DFT results

silicon (Si), Ta$_\text{i}$, charge +2, spin 3/2, about Td symmetry, nucleus: Si with 4 Si at 2.34 to 2.36 Å, 4.83 Å from the atom with the most spin, mean of 4 alike
functional: r²SCAN on HSE06 geometries
remark: sensitive to the k-mesh; rough, as it's sensitive to the k-mesh; the isotropic part lacks core polarization
²⁹Si isotropic hyperfine coupling constant: -8.50 MHz
anisotropic ²⁹Si hyperfine constant b (A∥ = a + 2b): -1.23 MHz

alpha-quartz SiO2 (space group P3221), Sc on Si's site, charge 0, spin 1/2, about C1 symmetry, nucleus: Si with 4 O at 1.59 to 1.67 Å, 1.67 Å from the atom with the most spin
functional: PBEsol on HSE06 geometries
remark: HSE06, which gave the structure, may spread the hole too far; the isotropic part lacks core polarization
²⁹Si isotropic hyperfine coupling constant: 24.1 MHz
anisotropic ²⁹Si hyperfine constant b (A∥ = a + 2b): -0.65 MHz

beta-silicon nitride, Ti$_\text{Si}$–Va$_\text{N}$ pair, charge -3, spin 1, on the N site with 3 Si at a mean 1.74 Å, about Cs symmetry, nucleus: Si with 4 N at 1.66 to 1.76 Å, 3.3 Å from the atom with the most spin
functional: DD-PBE0 on HSE06 geometries
remark: the ground state is unsure; the isotropic part lacks core polarization
²⁹Si isotropic hyperfine coupling constant: -12.7 MHz
anisotropic ²⁹Si hyperfine constant b (A∥ = a + 2b): -0.89 MHz

4H-SiC (space group P63mc), vacancy of C next to a vacancy of C, 4H polytype, charge -1, spin 1/2, on the quasi-cubic site of C and the quasi-cubic site of C, about C1 symmetry, nucleus: Si with 3 C at 1.87 to 1.93 Å, 3.12 Å from the atom with the most spin
functional: r²SCAN on HSE06 geometries
remark: the isotropic part lacks core polarization
²⁹Si isotropic hyperfine coupling constant: -112 MHz
anisotropic ²⁹Si hyperfine constant b (A∥ = a + 2b): -10.1 MHz